Computed values

When Sb on La's site in hexagonal La2O3 in P-3m1 (net spin 0 μB at charge 0 and 1 μB at charge -1) is calculated with HISS (remark: one charge is never the lowest (negative U); the host also self-traps holes; from an extrapolated curve; such barriers missed their lab check, and real ones can be far lower), the Marcus capture barrier (hole capture at charge -1) is 1.13 eV.